First-principles data

When a neutral In-site vacancy (VIn) in tetragonal InGaAl2N4 (space group I-42m, no. 121) (40-atom cell, from the pure elements) is calculated with DFT (PBEsol), the formation enthalpy is 6.15 eV.
We ran HSE06 hybrid DFT on a neutral Au-site vacancy (VAu) (10-fold site) in tetragonal Au7AgGa2Sb2 (space group I4/mmm, no. 139) (24-atom cell, from the pure elements) (remark: doubtful: it includes the strain energy of another functional's geometry) and found that its formation enthalpy is 0.62 eV.
We ran r2SCAN meta-GGA on a neutral Ti-on-Co antisite defect (TiCo) in tetragonal Ti2CoAl (space group I4/mmm, no. 139) (32-atom cell, from the pure elements) (remark: doubtful: the cells may be in different spin or electronic states, so their differences needn't come from the stated change) and found that its formation enthalpy is 1.46 eV.
We ran DFT-LDA on neutral O at an interstitial site (O_i) in cubic Ti4Co7Ge6 (space group Im-3m, no. 229) (34-atom cell, from the pure elements) (remark: doubtful: it includes the strain energy of another functional's geometry) and found that its formation enthalpy is -1.64 eV.
When a neutral Ti interstitial in MgTi4O8 (space group I-4m2) (26-atom cell, from the pure elements) is calculated with TM (remark: doubtful: it includes the strain energy of another functional's geometry), the formation enthalpy is -1.34 eV.
When a neutral Al-site vacancy (VAl) in tetragonal InAl2BN4 (space group P-42m, no. 111) (64-atom cell, from the pure elements) is calculated with DFT (PBEsol), the formation enthalpy is 7.26 eV.
We ran r2SCAN meta-GGA on a neutral Br-site vacancy (VBr) (2-fold site) in monoclinic RbTaSBr4 (space group C2, no. 5) (28-atom cell, from the pure elements) (remark: doubtful: it includes the strain energy of another functional's geometry) and found that its formation enthalpy is 2.76 eV.
When a neutral W-site vacancy (VW) (14-fold site) in monoclinic HfTa5W6 (space group C2/m, no. 12) (24-atom cell, from the pure elements) is calculated with mBEEF (remark: doubtful: it includes the strain energy of another functional's geometry), the formation enthalpy is 2.94 eV.
We ran DFT (PBEsol) on the neutral Sr self-interstitial (Sr_i) in hexagonal SrPt2Zn3 (space group P6/mmm, no. 191) (36-atom cell, from the pure elements) (remark: doubtful) and found that its formation enthalpy is 2.48 eV.
When a neutral Zr interstitial in Zr3PdNiCuAl3 (space group P-6) (27-atom cell, from the pure elements) is calculated with r2SCAN meta-GGA, the formation enthalpy is 5.04 eV.
When a neutral In vacancy in Ni5InTe (space group P4/mmm) (28-atom cell, from the pure elements) is calculated with r²SCAN+SOC (remark: doubtful: it includes the strain energy of another functional's geometry), the formation enthalpy is 2.58 eV.
We ran HSE06 hybrid DFT on a neutral Se-site vacancy (VSe) (site 1 of 3) in monoclinic Sc6ZnSe5 (space group C2/m, no. 12) (36-atom cell, from the pure elements) (remark: doubtful: it includes the strain energy of another functional's geometry) and found that its formation enthalpy is 4.36 eV.
We ran PBEsol+D3(BJ) on a neutral vacancy (VS) (site 2 of 4) in orthorhombic S (sulfur) (space group P212121, no. 19) (32-atom cell, from the pure elements) (remark: doubtful: it includes the strain energy of another functional's geometry) and found that its formation enthalpy is 0.29 eV.
When a neutral Sc-on-Sn antisite defect (ScSn) in tetragonal MgSc2Sn (space group P4/mmm, no. 123) (32-atom cell, from the pure elements) is calculated with r2SCAN meta-GGA, the formation enthalpy is 2.59 eV.
We ran r²SCAN+rVV10 on a neutral Ag-site vacancy (VAg) in cubic Rb2AgCoCl6 (space group Fm-3m, no. 225) (40-atom cell, from the pure elements) (remark: doubtful: the run may have ended in a false, metastable or unconverged electronic or spin state) and found that its formation enthalpy is 2.13 eV.
When a neutral Ca vacancy in a sheet of CaPS3 (40-atom cell, from the pure elements) is calculated with DFT-LDA (remark: doubtful: it includes the strain energy of another functional's geometry), the formation enthalpy is 7.13 eV.
When a neutral S vacancy (next to 3 Zr) in HfZrSSe3 (space group P3m1) (48-atom cell, from the pure elements) is calculated with HSE06+D3(BJ) (remark: doubtful: it includes the strain energy of another functional's geometry), the formation enthalpy is 4.71 eV.
We ran r²SCAN+D3(BJ) on a neutral Te-on-Sn antisite defect (TeSn) in a sheet of Sn2TeSe6 (27-atom cell, from the pure elements) and found that its formation enthalpy is 1.45 eV.
When a neutral Zr-site vacancy (VZr) in tetragonal ZrMnPt2 (space group P4/mmm, no. 123) (32-atom cell, from the pure elements) is calculated with r2SCAN meta-GGA, the formation enthalpy is 2.02 eV.
We ran SOGGA11 on a neutral O-site vacancy (VO) (site 5 of 5) in triclinic Fe2B2O5 (iron pyroborate) (space group P-1, no. 2) (36-atom cell, from the pure elements) (remark: doubtful: it includes the strain energy of another functional's geometry) and found that its formation enthalpy is 4.62 eV.
We ran HSE06 hybrid DFT on a neutral Ga-on-Al antisite defect (GaAl) (site 4 of 4) in orthorhombic InGa2Al5N8 (space group Pmm2, no. 25) (32-atom cell, from the pure elements) (remark: doubtful: it includes the strain energy of another functional's geometry) and found that its formation enthalpy is 2.49 eV.
When a neutral Al-on-C antisite (next to 6 Nb) in TiNb5Al2C4 (space group P-3m1) (48-atom cell, from the pure elements) is calculated with r2SCAN meta-GGA, the formation enthalpy is 5.73 eV.
We ran DFT-LDA on a neutral Ge-on-Ni antisite defect (GeNi) (next to 2 Ge, 4 Ni and 4 Si) in monoclinic Ni3GeSi2 (space group P21/m, no. 11) (24-atom cell, from the pure elements) (remark: doubtful: it includes the strain energy of another functional's geometry) and found that its formation enthalpy is 3.16 eV.
We ran DFT (PBEsol) on a neutral Te-site vacancy (VTe) (site 2 of 2) in monoclinic Pb5HgTe6 (space group C2/m, no. 12) (36-atom cell, from the pure elements) (remark: doubtful: the cell's symmetry or starting geometry may have kept it from a lower structure) and found that its formation enthalpy is 1.30 eV.